* gas-phase reaction AuMe3(PEt3) → AuMe3 + PEt3: a collision-limit estimate on r2SCAN-D4//PBE0-D3(BJ) (remark: not checked against measurements) upper-limit estimate of log10(k_∞ / s⁻¹) at T = 200 °C -0.8, upper-limit estimate of log10(k_∞ / s⁻¹) at T = 300 °C 2.7, upper-limit estimate of log10(k_∞ / s⁻¹) at T = 400 °C 5.2
* zinc-blende GeSi in F-43m, Ni on Ge's site, ordered model, neutral, 1e20 defects/cm³: PBEsol (partly with r2SCAN force constants) + T-matrix and Boltzmann transport (remark: the same calculation in r2SCAN missed its lab check; rough, as its electronic state depends on the k-points; the real, disordered material conducts heat much less well; the force constants are rough) LTC at 300 K with a 20 nm boundary MFP 6.58 W/(m K), LTC at 300 K with a 100 nm boundary MFP 11.9 W/(m K), LTC at 300 K with a 1000 nm boundary MFP 16.9 W/(m K)
* indium gallium zinc oxide (ZnInGaO₄) in R3m, Be_Ga, ordered host, 1×10²⁰ defects per cm³ in charge state -1, at 300 K, within the RTA, excluding free-carrier scattering: HSE06 (partly with r2SCAN force constants) + T-matrix and Boltzmann transport (remark: the same calculation in r2SCAN missed its lab check on dopants that give free carriers; the defect's scattering is probably a little low; the real, disordered material conducts heat much less well) phonon frequency f_50 at 50% of the accumulated κ_ph 1.6 THz, MFP at the 50% point of the phonon thermal conductivity accumulation function 230 nm
* gas-phase dissociation SiCl(OMe)⁻ → Si(OMe)⁻ + Cl: ωB97M-V//ωB97X-D3(BJ) (remark: not checked against measurements) ΔE_diss(0 K) 4.71 eV